DFT results

crystal  symmetry  case  theory  volume [Å³/atom]
Mo2BC  I-4m2, #119  -  DFT (PBEsol)  9.9
SnPbGe2  Pmn21  -1% biaxial strain in the (001) plane  DFT (PBE)  31.6
HfWSbP  Imm2  +1.2% biaxial strain in the (001) plane  PET-MAD-S 1.6 (machine-learned potential)  19.0
SrAl2ZrO6  R32  -  DFT (PBEsol)  10.2